At the r2SCAN meta-GGA level, Sc3Zn4Al2 (C2/m) shows a Sc 3d PDOS at E_F (states/eV/Sc atom) of 1.09, a Zn 3d PDOS at E_F (states/eV/Zn atom) of 0.016 and an Al 3p PDOS at E_F (states/eV/Al atom) of 0.26.

According to r2SCAN meta-GGA, CrMn6Co5 (Cmmm) has a Cr 3d PDOS at E_F (states/eV/Cr atom) of 0.13, a Mn 3d PDOS at E_F (states/eV/Mn atom) of 0.49 and a Co 3d PDOS at E_F (states/eV/Co atom) of 0.64.

At the r2SCAN meta-GGA level, Pd4Au7 (P-1) shows a Pd 4d PDOS at E_F (states/eV/Pd atom) of 0.34 and an Au 5d PDOS at E_F (states/eV/Au atom) of 0.082.

According to r2SCAN meta-GGA, Y2Co12Si7 (P-6) has an Y 4d PDOS at E_F (states/eV/Y atom) of 0.47, a Co 3d PDOS at E_F (states/eV/Co atom) of 0.72 and a Si 3p PDOS at E_F (states/eV/Si atom) of 0.20.

According to r2SCAN meta-GGA, Hf2ZnC (R-3m) has a Hf 5d PDOS at E_F (states/eV/Hf atom) of 0.58, a Zn 3d PDOS at E_F (states/eV/Zn atom) of 0.008 and a C 2p PDOS at E_F (states/eV/C atom) of 0.13.

At the r2SCAN meta-GGA level, CaLaRu2Ge2 (P4mm) shows a Ca 3d PDOS at E_F (states/eV/Ca atom) of 0.54, a La 5d PDOS at E_F (states/eV/La atom) of 0.98, a La 4f PDOS at E_F (states/eV/La atom) of 0.083, a Ru 4d PDOS at E_F (states/eV/Ru atom) of 0.52, a Ge 4s PDOS at E_F (states/eV/Ge atom) of 0.014 and a Ge 4p PDOS at E_F (states/eV/Ge atom) of 0.35.

According to r2SCAN meta-GGA, SrPt2Si (P6222) has a Sr 4d PDOS at E_F (states/eV/Sr atom) of 0.23, a Pt 5d PDOS at E_F (states/eV/Pt atom) of 0.20 and a Si 3p PDOS at E_F (states/eV/Si atom) of 0.39.

According to r2SCAN meta-GGA, Ti3TaC2N2 (R-3m) has a Ti 3d PDOS at E_F (states/eV/Ti atom) of 0.63, a Ta 5d PDOS at E_F (states/eV/Ta atom) of 0.37, a C 2p PDOS at E_F (states/eV/C atom) of 0.12 and a N 2p PDOS at E_F (states/eV/N atom) of 0.11.

At the r2SCAN+rVV10 level, Ni2IrTe6 (P-31m) shows a Ni 3d PDOS at E_F (states/eV/Ni atom) of 0.36, an Ir 5d PDOS at E_F (states/eV/Ir atom) of 0.20, a Te 5s PDOS at E_F (states/eV/Te atom) of 0.018 and a Te 5p PDOS at E_F (states/eV/Te atom) of 0.36.

According to r2SCAN meta-GGA, Y8Pd2Cu (C2/m) has an Y 4d PDOS at E_F (states/eV/Y atom) of 1.03, a Pd 4d PDOS at E_F (states/eV/Pd atom) of 0.17 and a Cu 3d PDOS at E_F (states/eV/Cu atom) of 0.18.

According to r2SCAN meta-GGA, Fe4Ni (Fmmm) has a Fe 3d PDOS at E_F (states/eV/Fe atom) of 0.63 and a Ni 3d PDOS at E_F (states/eV/Ni atom) of 0.82.

According to r2SCAN meta-GGA, BaIrSi2 (C2221) has a Ba 5d PDOS at E_F (states/eV/Ba atom) of 0.29, an Ir 5d PDOS at E_F (states/eV/Ir atom) of 0.34 and a Si 3p PDOS at E_F (states/eV/Si atom) of 0.33.

According to r2SCAN meta-GGA, YMg3Pt2 (C2/m) has an Y 4d PDOS at E_F (states/eV/Y atom) of 0.74 and a Pt 5d PDOS at E_F (states/eV/Pt atom) of 0.14.

According to r2SCAN meta-GGA, Pt2MnAl (I4/mmm) has a Pt 5d PDOS at E_F (states/eV/Pt atom) of 0.17, a Mn 3d PDOS at E_F (states/eV/Mn atom) of 0.20 and an Al 3p PDOS at E_F (states/eV/Al atom) of 0.25.

According to r2SCAN meta-GGA, Mg5Au6Sn (Cmmm) has an Au 5d PDOS at E_F (states/eV/Au atom) of 0.050, a Sn 5s PDOS at E_F (states/eV/Sn atom) of 0.088 and a Sn 5p PDOS at E_F (states/eV/Sn atom) of 0.39.

At the r2SCAN meta-GGA level, Zr2V4Zn3N3 (C2/c) shows a Zr 4d PDOS at E_F (states/eV/Zr atom) of 0.51, a V 3d PDOS at E_F (states/eV/V atom) of 0.97, a Zn 3d PDOS at E_F (states/eV/Zn atom) of 0.016 and a N 2p PDOS at E_F (states/eV/N atom) of 0.060.

According to r2SCAN meta-GGA, MoPd6Ga (P4/mmm) has a Mo 4d PDOS at E_F (states/eV/Mo atom) of 1.46, a Pd 4d PDOS at E_F (states/eV/Pd atom) of 0.22, a Ga 4s PDOS at E_F (states/eV/Ga atom) of 0.031 and a Ga 4p PDOS at E_F (states/eV/Ga atom) of 0.31.

At the r2SCAN meta-GGA level, HfZr6Zn2 (P-1) shows a Hf 5d PDOS at E_F (states/eV/Hf atom) of 1.06, a Zr 4d PDOS at E_F (states/eV/Zr atom) of 1.10 and a Zn 3d PDOS at E_F (states/eV/Zn atom) of 0.016.

According to r2SCAN meta-GGA, CaPaV2O8 (I-4m2) has a Ca 3d PDOS at E_F (states/eV/Ca atom) of 0.017, a Pa 6d PDOS at E_F (states/eV/Pa atom) of 0.13, a Pa 5f PDOS at E_F (states/eV/Pa atom) of 1.01, a V 3d PDOS at E_F (states/eV/V atom) of 1.00 and an O 2p PDOS at E_F (states/eV/O atom) of 0.061.

At the r2SCAN+rVV10 level, La8SiBi3Te4 (R-3m) shows a Te 5p PDOS at E_F (states/eV/Te atom) of 0.066.

According to r2SCAN meta-GGA, Y2Au3InAl4 (P-4m2) has an Y 4d PDOS at E_F (states/eV/Y atom) of 0.61, an Au 5d PDOS at E_F (states/eV/Au atom) of 0.071, an In 5s PDOS at E_F (states/eV/In atom) of 0.031, an In 5p PDOS at E_F (states/eV/In atom) of 0.19 and an Al 3p PDOS at E_F (states/eV/Al atom) of 0.25.

At the r2SCAN meta-GGA level, LaYMn2Si2 (P4mm) shows a La 5d PDOS at E_F (states/eV/La atom) of 0.79, a La 4f PDOS at E_F (states/eV/La atom) of 0.076, an Y 4d PDOS at E_F (states/eV/Y atom) of 0.60, a Mn 3d PDOS at E_F (states/eV/Mn atom) of 0.60 and a Si 3p PDOS at E_F (states/eV/Si atom) of 0.080.

At the r2SCAN meta-GGA level, GeP3 (Pmm2) shows a Ge 4s PDOS at E_F (states/eV/Ge atom) of 0.11, a Ge 4p PDOS at E_F (states/eV/Ge atom) of 0.22 and a P 3p PDOS at E_F (states/eV/P atom) of 0.22.

According to r2SCAN meta-GGA, ScGa2 (I41/amd) has a Sc 3d PDOS at E_F (states/eV/Sc atom) of 0.85, a Ga 4s PDOS at E_F (states/eV/Ga atom) of 0.040 and a Ga 4p PDOS at E_F (states/eV/Ga atom) of 0.29.